Relaxed structures from a DFT study of the aqueous equilibrium [Ce(C2O4)(H2O)6]²⁺ + C2O4²⁻ ⇌ [Ce(C2O4)2(H2O)5] + H2O; ligand, in any protonation state: oxalate

They can include metastable forms and fragments. Learned potentials proposed many of the starting structures.

A dissolved species (4 C, 1 Ce, 8 H and 12 O atoms, singlet), relaxed in B3LYP-D4 in a continuum of water:
25
pbc="F F F"
Ce 0.095 0.009 -0.142
O 0.399 -2.049 0.855
C -0.576 -2.78 1.275
O -0.479 -3.876 1.814
C -1.975 -2.125 1.031
O -1.894 -0.975 0.454
O -3.006 -2.693 1.371
O -1.057 1.988 0.137
C -1.149 2.596 1.27
O -1.746 3.644 1.484
C -0.397 1.85 2.421
O 0.18 0.768 2.022
O -0.391 2.294 3.563
O 1.2 1.661 -1.68
O -1.36 0.013 -2.205
O 1.236 -1.44 -1.846
O 2.525 0.165 0.488
H 0.604 2.296 -2.11
H 1.777 1.319 -2.383
H -2.291 0.219 -2.021
H -1.079 0.654 -2.878
H 1.929 -2.036 -1.518
H 1.599 -1.018 -2.642
H 2.725 -0.198 1.366
H 3.128 -0.286 -0.125

A dissolved species (4 C, 1 Ce, 10 H and 13 O atoms, singlet), relaxed in B3LYP-D4 in a continuum of water:
28
pbc="F F F"
Ce 0.021 -0.01 0.069
O -1.194 -0.648 -1.788
C -0.672 -1.145 -2.855
O -1.276 -1.457 -3.876
C 0.875 -1.33 -2.748
O 1.348 -0.95 -1.615
O 1.519 -1.797 -3.683
O -1.341 1.829 0.451
C -1.283 2.917 -0.236
O -1.977 3.915 -0.067
C -0.2 2.87 -1.362
O 0.434 1.754 -1.404
O -0.018 3.838 -2.097
O -0.271 -2.536 0.35
O 1.527 1.69 1.223
O -0.102 -0.445 2.604
O 2.257 -0.949 0.927
O -2.338 -0.676 0.82
H 0.074 -2.855 1.201
H 0.22 -3.031 -0.326
H 2.083 1.348 1.941
H 1.066 2.461 1.591
H -0.951 -0.21 3.013
H 0.574 0.004 3.136
H 2.21 -1.424 1.773
H 2.585 -1.597 0.282
H -2.759 -0.03 1.41
H -2.41 -1.535 1.266

A dissolved species (4 C, 1 Ce, 6 H and 11 O atoms, singlet), relaxed in B3LYP-D4 in a continuum of water:
22
pbc="F F F"
Ce 0.06 -0.096 0.145
O 1.08 -1.84 -0.916
C 0.425 -2.789 -1.501
O 0.908 -3.748 -2.087
C -1.124 -2.603 -1.396
O -1.453 -1.529 -0.75
O -1.897 -3.413 -1.885
O -1.285 1.646 -0.483
C -0.957 2.499 -1.398
O -1.619 3.462 -1.759
C 0.432 2.184 -2.043
O 0.98 1.123 -1.55
O 0.901 2.9 -2.917
O -1.518 0.234 2.038
O 1.564 1.469 1.337
O 0.908 -1.467 2.045
H 1.405 1.574 2.29
H -1.88 1.128 2.163
H 1.72 -1.97 1.867
H 1.041 -1.04 2.908
H -1.287 -0.093 2.923
H 1.595 2.368 0.969

A dissolved species (4 C, 1 Ce, 12 H and 14 O atoms, singlet), relaxed in B3LYP-D4 in a continuum of water:
31
pbc="F F F"
Ce -0.336 -0.012 -0.22
O 2.99 -0.91 1.719
C 3.512 0.217 1.45
O 4.692 0.56 1.625
C 2.53 1.271 0.863
O 1.753 0.837 -0.074
O 2.483 2.415 1.321
O -2.207 0.093 -1.597
C -2.931 -0.932 -1.881
O -3.918 -0.943 -2.609
C -2.433 -2.242 -1.189
O -1.399 -2.052 -0.443
O -3.007 -3.31 -1.369
O -0.411 2.063 1.295
O -2.39 0.183 1.246
O -0.343 2.052 -1.704
O 1.335 -1.906 -0.252
O 0.285 -0.746 2.105
O 0.479 -0.601 -2.519
H 0.453 2.521 1.308
H -1.058 2.724 1
H -2.971 -0.595 1.241
H -2.215 0.374 2.182
H 0.104 2.822 -1.317
H -1.24 2.348 -1.93
H 2.046 -1.692 0.4
H 0.955 -2.756 0.02
H 0.045 -0.094 2.783
H 1.273 -0.829 2.14
H 1.35 -1.029 -2.49
H 0.574 0.171 -3.101

A dissolved species (4 C, 1 Ce, 8 H and 12 O atoms, singlet), relaxed in B3LYP-D4 in a continuum of water:
25
pbc="F F F"
Ce 0.107 0.025 -0.161
O 0.509 -2 0.863
C -0.422 -2.738 1.362
O -0.265 -3.802 1.95
C -1.85 -2.139 1.149
O -1.831 -1.014 0.52
O -2.847 -2.723 1.559
O -1.146 1.949 0.045
C -1.317 2.564 1.165
O -1.995 3.569 1.342
C -0.549 1.891 2.35
O 0.115 0.848 1.986
O -0.611 2.352 3.483
O 1.095 1.677 -1.803
O -1.337 -0.219 -2.185
O 1.363 -1.416 -1.803
O 2.507 0.342 0.495
H 1.679 1.342 -2.502
H 0.448 2.247 -2.249
H -1.06 0.309 -2.952
H -2.273 -0.003 -2.041
H 2.003 -2.027 -1.403
H 1.826 -0.99 -2.543
H 3.145 -0.155 -0.044
H 2.706 0.112 1.417

A dissolved species (4 C, 1 Ce, 10 H and 13 O atoms, singlet), relaxed in B3LYP-D4 in a continuum of water:
28
pbc="F F F"
Ce 0.005 -0.008 0.061
O 0.364 -0.501 -2.173
C 0.949 0.293 -3
O 1.182 0.061 -4.182
C 1.365 1.651 -2.349
O 1.072 1.718 -1.101
O 1.914 2.524 -3.015
O -1.65 -0.068 1.704
C -2.646 0.746 1.729
O -3.55 0.758 2.559
C -2.622 1.775 0.554
O -1.604 1.631 -0.221
O -3.511 2.612 0.432
O 0.823 -0.961 2.309
O 0.79 1.79 1.66
O 0.545 -2.497 -0.117
O 2.54 -0.425 0.14
O -2.027 -1.189 -0.913
H 1.475 -1.679 2.27
H 0.08 -1.303 2.832
H 1.396 2.424 1.243
H 1.278 1.401 2.405
H 0.316 -2.87 -0.984
H 0.078 -3.047 0.534
H 2.728 -1.368 -0.003
H 3.056 0.048 -0.533
H -1.798 -1.845 -1.59
H -2.55 -1.669 -0.25

A dissolved species (4 C, 1 Ce, 6 H and 11 O atoms, singlet), relaxed in B3LYP-D4 in a continuum of water:
22
pbc="F F F"
Ce 0.071 -0.249 0.086
O 1.518 1.47 -0.258
C 1.362 2.65 0.248
O 2.125 3.597 0.117
C 0.047 2.778 1.085
O -0.622 1.674 1.135
O -0.264 3.836 1.614
O 0.85 -1.115 -1.871
C 0.292 -0.887 -3.016
O 0.676 -1.297 -4.101
C -0.987 0.006 -2.894
O -1.232 0.357 -1.672
O -1.645 0.309 -3.877
O 1.541 -0.464 2.07
O -2.108 -0.911 1.058
O 0.269 -2.693 0.571
H 1.663 0.353 2.582
H 1.32 -1.156 2.717
H -2.126 -1.71 1.612
H -2.591 -0.227 1.551
H -0.032 -3.279 -0.145
H -0.127 -3.042 1.387

A dissolved species (4 C, 1 Ce, 8 H and 12 O atoms, singlet), relaxed in B3LYP-D4 in a continuum of water:
25
pbc="F F F"
Ce -0.051 -0.067 -0.05
O -0.338 -0.641 2.172
C -0.561 0.227 3.098
O -0.715 -0.009 4.291
C -0.622 1.691 2.554
O -0.424 1.759 1.28
O -0.839 2.636 3.302
O 2.177 -0.004 0.466
C 3.035 0.758 -0.129
O 4.232 0.826 0.118
C 2.388 1.633 -1.252
O 1.122 1.429 -1.377
O 3.066 2.415 -1.909
O 0.595 -2.505 0.101
O -0.044 -1.114 -2.33
O -1.812 1.247 -1.315
O -2.277 -1.22 0.029
H 0.535 -2.861 1.003
H 0.094 -3.121 -0.458
H -0.188 -0.482 -3.054
H -0.673 -1.838 -2.481
H -2.313 0.734 -1.971
H -1.427 1.991 -1.809
H -2.688 -1.441 -0.823
H -2.273 -2.045 0.543

A dissolved species with 12 outer waters (4 C, 1 Ce, 34 H and 25 O atoms, singlet), relaxed in B3LYP-D4 in a continuum of water:
64
pbc="F F F"
Ce -0.607 0.55 -0.462
O -0.836 0.924 -2.786
C -0.93 2.112 -3.275
O -1.204 2.398 -4.436
C -0.647 3.234 -2.228
O -0.299 2.772 -1.074
O -0.744 4.418 -2.53
O -1.553 1.165 1.609
C -2.78 1.519 1.745
O -3.323 1.826 2.805
C -3.568 1.53 0.399
O -2.846 1.188 -0.606
O -4.756 1.84 0.371
O 0.026 -1.347 0.944
O 1.265 1.352 0.878
O 0.154 -3.04 -1.99
O 1.388 -0.6 -1.443
O -1.886 -1.386 -1.227
H 0.889 -1.345 1.43
H -0.639 -1.701 1.585
H 2.197 1.146 0.637
H 1.169 1.316 1.866
H 0.728 -2.267 -1.784
H 0.458 -3.758 -1.414
H 2.101 -0.705 -0.793
H 1.812 -0.212 -2.265
H -1.281 -2.138 -1.437
H -2.496 -1.672 -0.492
O 2.379 0.433 -3.675
H 3.212 0.053 -3.992
H 1.666 0.093 -4.285
O 3.877 1.121 -0.009
H 3.557 1.703 -0.749
H 4.185 0.307 -0.436
O 0.154 -3.252 -4.724
H 0.197 -3.286 -3.738
H 0.971 -3.675 -5.027
O 0.244 -0.501 -5.004
H 0.216 -1.485 -4.93
H -0.325 -0.169 -4.28
O 4.034 0.508 2.719
H 3.633 1.199 3.268
H 4.056 0.887 1.814
O -3.499 -1.979 0.846
H -2.94 -1.917 1.649
H -4.186 -1.305 0.958
O -1.64 -2.219 2.936
H -0.989 -1.869 3.595
H -1.632 -3.181 3.059
O 0.426 -1.219 4.417
H 0.671 -1.519 5.305
H 1.173 -1.47 3.82
O 0.483 1.407 3.464
H 0.506 0.538 3.922
H -0.382 1.399 2.999
O 2.687 2.617 -1.94
H 2.525 1.941 -2.634
H 1.825 2.723 -1.502
O 2.276 -1.543 2.448
H 2.793 -2.351 2.309
H 2.937 -0.807 2.546
O -5.948 2.614 3.378
H -5.043 2.337 3.114
H -5.891 2.748 4.335

A dissolved species with 12 outer waters (4 C, 1 Ce, 34 H and 25 O atoms, singlet), relaxed in B3LYP-D4 in a continuum of water:
64
pbc="F F F"
Ce -0.363 -0.616 -0.628
O -0.387 -1.277 -2.895
C -0.038 -0.513 -3.872
O -0.062 -0.811 -5.062
C 0.451 0.891 -3.408
O 0.505 1.017 -2.131
O 0.75 1.751 -4.233
O -1.922 -0.336 1.073
C -2.966 0.396 0.97
O -3.838 0.534 1.832
C -3.063 1.145 -0.394
O -2.082 0.884 -1.178
O -4.007 1.895 -0.632
O 0.604 -1.39 1.569
O 0.32 1.379 0.668
O 0.088 -3.178 -0.569
O 2.108 -0.886 -0.82
O -2.505 -1.972 -1.054
H 1.297 -2.061 1.469
H -0.038 -1.757 2.233
H 1.305 1.435 0.749
H -0.022 1.436 1.599
H -0.142 -3.59 -1.441
H -0.584 -3.519 0.069
H 2.467 -1.788 -0.613
H 2.587 -0.553 -1.627
H -2.421 -2.51 -1.856
H -2.549 -2.619 -0.31
O 3.031 1.207 0.737
H 2.901 0.323 0.326
H 3.489 1.062 1.578
O 3.498 0.219 -2.857
H 4.444 0.023 -2.776
H 3.402 1.147 -2.556
O -1.21 -2.354 3.323
H -0.893 -2.867 4.081
H -1.674 -1.553 3.699
O -0.609 -3.996 -3.061
H -0.55 -3.032 -3.255
H 0.091 -4.409 -3.587
O -0.625 1.793 3.177
H -1.153 2.598 2.925
H 0.086 2.118 3.75
O 2.779 -3.443 -0.258
H 1.801 -3.571 -0.266
H 3.055 -3.61 0.656
O -2.408 -0.098 4.186
H -1.727 0.574 3.953
H -3.071 0.026 3.473
O -0.797 3.802 -0.211
H -0.401 2.923 -0.027
H -0.023 4.368 -0.435
O 2.663 2.684 -1.604
H 1.814 2.206 -1.748
H 2.961 2.348 -0.734
O -2.047 3.877 2.208
H -1.598 3.976 1.328
H -1.926 4.728 2.655
O -2.055 -3.67 1.074
H -1.855 -3.242 1.943
H -2.453 -4.529 1.276
O 1.525 5.14 -0.995
H 2.012 4.309 -1.217
H 2.03 5.539 -0.27

A dissolved species with 12 outer waters (4 C, 1 Ce, 32 H and 24 O atoms, singlet), relaxed in B3LYP-D4 in a continuum of water:
61
pbc="F F F"
Ce 0.047 -0.405 1.217
O -0.127 -2.557 2.029
C -1.225 -3.223 2.031
O -1.347 -4.406 2.339
C -2.452 -2.374 1.568
O -2.127 -1.172 1.237
O -3.58 -2.855 1.54
O -0.867 1.772 1.419
C -1.271 2.239 2.538
O -1.876 3.305 2.689
C -0.939 1.321 3.754
O -0.363 0.224 3.406
O -1.222 1.664 4.896
O 1.817 1.132 0.316
O -0.83 0.097 -0.994
O 1.234 -1.793 -0.468
O 2.204 -0.998 2.35
H 1.376 1.859 -0.188
H 2.411 0.692 -0.313
H -1.496 0.833 -1.129
H -0.099 0.194 -1.66
H 2.03 -2.251 -0.101
H 1.474 -1.278 -1.284
H 2.572 -1.839 1.974
H 2.897 -0.328 2.24
O -1.943 -2.171 -2.296
H -1.468 -2.932 -1.901
H -1.647 -1.404 -1.761
O -0.192 -1.692 -4.398
H -0.886 -1.876 -3.717
H -0.653 -1.228 -5.112
O 2.702 3.974 -1.789
H 1.88 3.79 -1.288
H 3.384 4.104 -1.112
O -3.011 4.501 4.96
H -2.591 4.039 4.202
H -3.454 5.265 4.564
O -2.717 1.917 -1.383
H -2.778 2.24 -2.294
H -2.764 2.727 -0.813
O 3.077 1.697 -3.298
H 2.986 2.51 -2.741
H 3.984 1.39 -3.148
O 0.253 3.162 -0.695
H -0.273 2.884 -1.462
H -0.287 2.882 0.076
O -0.127 -4.086 -1.2
H 0.278 -4.423 -2.014
H 0.37 -3.26 -0.992
O 1.14 -5.311 0.999
H 0.465 -5.168 1.689
H 0.683 -5.009 0.181
O 1.271 -0.21 -2.605
H 0.88 -0.655 -3.394
H 1.925 0.471 -2.904
O -2.927 4.131 0.23
H -2.527 3.907 1.101
H -2.383 4.857 -0.112
O 2.933 -3.251 1.038
H 2.344 -4.051 1.094
H 3.833 -3.575 0.888

A dissolved species with 12 outer waters (4 C, 1 Ce, 32 H and 24 O atoms, singlet), relaxed in B3LYP-D4 in a continuum of water:
61
pbc="F F F"
Ce -0.227 -0.408 0.135
O -0.208 -2.491 1.221
C -1.274 -3.042 1.696
O -1.327 -4.081 2.341
C -2.565 -2.234 1.361
O -2.337 -1.181 0.667
O -3.669 -2.615 1.749
O -1.267 1.632 0.27
C -1.632 2.184 1.366
O -2.364 3.171 1.454
C -1.067 1.464 2.629
O -0.419 0.39 2.331
O -1.254 1.914 3.753
O 0.886 1.247 -1.415
O -1.707 -0.326 -1.926
O 1.015 -1.816 -1.444
O 2.08 -0.305 0.924
H 0.202 1.711 -1.966
H 1.501 0.824 -2.037
H -2.663 -0.192 -1.689
H -1.492 0.502 -2.418
H 1.912 -1.46 -1.635
H 0.553 -2.012 -2.302
H 2.375 -0.958 1.621
H 2.708 -0.42 0.159
O -5.599 -0.706 0.783
H -5.115 -0.258 0.057
H -4.962 -1.364 1.13
O 4.5 1.799 -1.736
H 4.475 2.127 -2.647
H 3.864 2.375 -1.235
O -1.202 2.232 -2.794
H -1.937 2.67 -2.299
H -1.19 2.62 -3.681
O 2.031 -4.122 1.17
H 2.419 -4.087 0.283
H 1.199 -3.598 1.102
O 0.743 -1.216 4.351
H 0.303 -0.64 3.693
H 1.514 -1.574 3.865
O 2.601 3.204 -0.349
H 1.899 2.612 -0.694
H 2.671 2.941 0.598
O -3.323 3.137 -1.246
H -3.037 3.301 -0.319
H -3.906 3.874 -1.482
O 3.525 -0.675 -1.314
H 4.279 -1.281 -1.254
H 3.905 0.216 -1.548
O 2.891 -2.088 2.735
H 3.831 -2.07 2.968
H 2.741 -2.922 2.221
O -0.624 -2.301 -3.519
H -1.197 -1.62 -3.099
H -0.403 -1.945 -4.393
O 2.576 2.133 2.215
H 3.435 2.053 2.655
H 2.408 1.247 1.822
O -4.243 0.513 -1.392
H -4.007 1.471 -1.333
H -4.825 0.444 -2.165
